Simulation summary

## Sc⁺ production in the gas phase through e⁻ + ScI → Sc⁺ + I + 2e⁻
ωB97M-V//ωB97X-D3(BJ) results
remark: not checked against measurements; includes a large, rough spin-orbit shift; a ground state's spin is unsure
reaction threshold energy from thermochemistry at 0 K: 9.35 eV

## HCOOH on Co(0001)
optB88-vdW//rev-vdW-DF2 results
remark: the same calculation in rev-vdW-DF2 missed its lab check
chemisorption or physisorption energy (negative if bound): -0.69 eV
E_form (ref. H2O(g), CH4(g), H2(g)): 1.22 eV